Relaxed structures from a DFT study of the aqueous cleavage of the Si-O bond of Si(CH3)(OH)2-OH (a cluster model of a low-k organosilicate) by HF with H3O⁺; 3 further explicit waters, its parts already together

They can include metastable forms and fragments. Learned potentials proposed many of the starting structures.

The products' complex (1 C, 1 F, 16 H, 7 O and 1 Si atoms, charge +1, singlet), relaxed in B3LYP-D4 in a continuum of water:
26
pbc="F F F"
C -0.291 -2.251 0.194
Si 0.939 -1.271 1.132
O 0.407 0.169 1.691
O 2.27 -1.024 0.2
O 0.011 1.488 -1.819
F 1.429 -2.115 2.429
O -2.228 0.596 1.736
O 1.599 -0.435 -2.444
O 1.132 2.424 0.289
O -2.255 0.571 -1.042
H -0.554 -1.736 -0.742
H 0.114 -3.244 -0.054
H -1.209 -2.385 0.788
H -0.889 1.09 -1.518
H 3.005 -0.478 0.522
H 0.444 1.921 -0.993
H 1.98 -0.688 -1.573
H -0.573 0.319 1.791
H -2.516 1.438 2.126
H -2.764 -0.085 2.172
H 0.63 0.722 -2.108
H 2.349 -0.14 -2.984
H 0.714 3.217 0.659
H 0.923 1.693 0.918
H -2.381 -0.351 -1.316
H -2.288 0.555 -0.056

The reactants' complex (1 C, 1 F, 16 H, 7 O and 1 Si atoms, charge +1, singlet), relaxed in B3LYP-D4 in a continuum of water:
26
pbc="F F F"
C 3.683 0.391 0.265
Si 1.902 0.082 -0.059
O 1.2 1.414 -0.681
O 1.604 -1.156 -1.122
O 1.112 -0.419 1.331
F -2.967 -0.043 2.01
O -1.192 -1.629 1.177
O -2.805 1.887 0.672
O -1.41 1.148 -1.444
O -1.123 -1.584 -1.397
H 4.194 0.72 -0.654
H 4.174 -0.526 0.63
H 3.808 1.175 1.03
H 0.256 1.377 -0.976
H 2.044 -2.008 -0.975
H 1.219 0.104 2.142
H -2.283 1.642 -0.153
H -1.29 -1.697 0.162
H -1.918 -1.008 1.525
H -0.298 -1.168 1.317
H -2.292 2.575 1.128
H -2.891 0.879 1.396
H -1.459 0.169 -1.567
H -1.663 1.541 -2.294
H -0.141 -1.58 -1.496
H -1.466 -2.288 -1.969
